First-principles data

Within DFT (r2SCAN), Mo6NbTi (Amm2) is found to have a 44 component of the elastic stiffness tensor in Voigt notation of 71.5 GPa, a 55 component of the elastic stiffness tensor in Voigt notation of 137 GPa and a 66 component of the elastic stiffness tensor in Voigt notation of 73.1 GPa.
Within r²SCAN+rVV10, La3SnO (C2/m) is found to have a 44 component of the elastic stiffness tensor in Voigt notation of 43.4 GPa, a 55 component of the elastic stiffness tensor in Voigt notation of 26.1 GPa, a 66 component of the elastic stiffness tensor in Voigt notation of 20.7 GPa, a 15 component of the elastic stiffness tensor in Voigt notation of -6.5 GPa, a 25 component of the elastic stiffness tensor in Voigt notation of -15.7 GPa and a 35 component of the elastic stiffness tensor in Voigt notation of 8.8 GPa.